{"compound": "NbWMo2", "space_group": "No. 216", "method": "DFT (r2SCAN)", "λ": 0.298, "electronic mean free path at T = 300 K [nm]": 15.04}
{"compound": "TaNbAl4", "space_group": "No. 216", "method": "DFT (r2SCAN)", "λ": 0.627, "electronic mean free path at T = 300 K [nm]": 4.302}
{"compound": "Cr3Si-type Nb3Sb", "system": "+2.4% (110) biaxial strain, out-of-plane dimension fixed", "method": "DFT (r2SCAN)", "λ": 0.415, "electronic mean free path at T = 300 K [nm]": 4.122, "observed": "unstrained Nb3Sb (A-15, Pm-3n): electron–phonon coupling constant 0.3 (average over Fermi surface, heat capacity)"}
{"compound": "TiB3", "space_group": "No. 12", "method": "DFT (r2SCAN)", "λ": 0.285, "electronic mean free path at T = 300 K [nm]": 14.94}
{"compound": "BaZnCd", "space_group": "No. 12", "system": "using the BaZnIn cell parameters", "method": "DFT-PBEsol", "λ": 0.560, "electronic mean free path at T = 300 K [nm]": 4.099}
{"compound": "MgZr3C", "space_group": "No. 221", "method": "DFT (r2SCAN)", "λ": 0.353, "electronic mean free path at T = 300 K [nm]": 5.077}
{"compound": "V2Pd", "space_group": "Fd-3m", "method": "DFT (r2SCAN)", "remark": "doubtful", "λ": 1.131, "electronic mean free path at T = 300 K [nm]": 1.331}
{"compound": "WRuIr2", "space_group": "No. 40", "method": "DFT (r2SCAN)", "λ": 0.265, "electronic mean free path at T = 300 K [nm]": 13.51}
{"compound": "Pd2GeSb", "space_group": "No. 26", "system": "using the Rh2GeSb cell parameters", "method": "DFT-PBEsol", "λ": 0.568, "electronic mean free path at T = 300 K [nm]": 5.309}
{"compound": "Ca2CuSi", "space_group": "No. 38", "system": "using the Ca2IrSi cell parameters", "method": "DFT-PBEsol", "λ": 0.429, "electronic mean free path at T = 300 K [nm]": 4.440}
{"compound": "Pt2Cu", "space_group": "No. 15", "system": "using the Al2Cu cell parameters", "method": "DFT-PBEsol", "λ": 0.489, "electronic mean free path at T = 300 K [nm]": 4.447}
{"compound": "Nb2HfC3", "space_group": "No. 71", "system": "using the Nb2TiC3 cell parameters", "method": "DFT (r2SCAN)", "λ": 0.588, "electronic mean free path at T = 300 K [nm]": 6.197}
{"compound": "WTiSi", "space_group": "No. 59", "method": "DFT-PBEsol", "λ": 0.646, "electronic mean free path at T = 300 K [nm]": 3.281}
{"compound": "BaTaO3", "space_group": "No. 65", "system": "using the SrTaO3 cell parameters", "method": "DFT (r2SCAN)", "λ": 0.213, "electronic mean free path at T = 300 K [nm]": 18.67}
{"compound": "TaW4N5", "space_group": "Amm2", "method": "DFT (r2SCAN)", "λ": 1.546, "electronic mean free path at T = 300 K [nm]": 1.813}
{"compound": "Sc2IrAg", "space_group": "Fm-3m", "method": "DFT-PBEsol", "λ": 0.249, "electronic mean free path at T = 300 K [nm]": 10.37}